Calculated properties

compound; symmetry; case; functional; result
La3Y3InGa2Ge3; C2; -; HISS; calculated band gap 0.00 eV
ZrCoZn; Cmcm; +1.6% uniaxial strain along [001], other dimensions held; HISS; calculated band gap 0.00 eV
GeSiC2; P-4m2; at 2.5 GPa; HSE06; calculated lowest direct bandgap 2.665 eV
1T-NbSe2; P-3m1; -0.75% uniaxial strain along [1-100]; HSE06+D3(BJ); "electronic density of states near the Fermi level (within about 0.2 eV) 0.412 states/eV per atom; mean Fermi speed 6.580 10⁵ m/s; strain energy 0.585 meV atom⁻¹; σ_uniaxial (tensile > 0) -1.175 GPa"